First-principles data

Crystal; Symmetry; System; Functional; Remark; Result
NiPd2Co5; R3m, #160; Al_Co (site 2 of 5), 5% Al doping; PBEsol; -; "density of states within about 0.4 eV of the Fermi level 1.121 states/eV per atom; spin polarisation near the Fermi level -63.70 %; largest spin moment on one atom 1.818 μB"
Pd3Si; I-4, #82; Ag_Pd (14-fold site), 8.33% Ag doping; HISS; -; density of states within about 0.4 eV of the Fermi level 0.282 states/eV per atom
Bi2Sn4Cu5Au; P3m1, #156; -; r2SCAN+SOC; -; density of states within about 0.4 eV of the Fermi level 0.385 states/eV per atom
Nb2C; P-3m1, #164; Au_Nb, site fraction 1/18; SCAN+rVV10; -; density of states within about 0.4 eV of the Fermi level 0.380 states/eV per atom
Nb3Se4; P6_3/m, #176; Rh_Nb, 8.33% Rh doping; HSE06; -; density of states within about 0.4 eV of the Fermi level 0.246 states/eV per atom
NbVO4; Cm, #8; -; PBEsol; doubtful: the average over energy may be far from the value at the Fermi level itself, and can even change the other way; density of states within about 0.4 eV of the Fermi level 0.342 states/eV per atom
ZnCu2RuY4; R-3m, #166; Cd_Cu, site fraction 1/8; HISS; -; density of states within about 0.4 eV of the Fermi level 0.512 states/eV per atom
Cu3Au-type Cu3Pt; -; -; LDA; -; density of states within about 0.4 eV of the Fermi level 0.484 states/eV per atom
In2Cu2Pd2TiZr; P-4m2, #115; Cd_In (14-fold site), site fraction 1/8; HSE06; -; density of states within about 0.4 eV of the Fermi level 0.389 states/eV per atom
TaNb4VC3; P3m1; N substituting for C (next to 3 Nb and 3 V), 1 in 12; HSE06; -; density of states within about 0.4 eV of the Fermi level 0.287 states/eV per atom
NbRh2Zn; I4/mmm; -; SG4; -; density of states within about 0.4 eV of the Fermi level 0.390 states/eV per atom
BaMgCu; P4/nmm; neutral Cu vacancy, 24-atom cell; HLE17; -; density of states within about 0.4 eV of the Fermi level 0.817 states/eV per atom
Ir10Pd2Sc3La6Sb9; P2, #3; widely separated impurity pair; HSE12s; -; density of states within about 0.4 eV of the Fermi level 0.444 states/eV per atom
Sn4Sc3Si; P-6, #174; -; OFR2; -; density of states within about 0.4 eV of the Fermi level 0.597 states/eV per atom
NiTi2ZrSi4; Pm, #6; W_Ti (4-fold site), 25% W doping; vdW-DF; -; density of states within about 0.4 eV of the Fermi level 0.530 states/eV per atom
Bi3Ti2Cu; P-4m2, #115; Bi_Ti×, 24-atom simulation cell; r2SCAN; -; density of states within about 0.4 eV of the Fermi level 0.629 states/eV per atom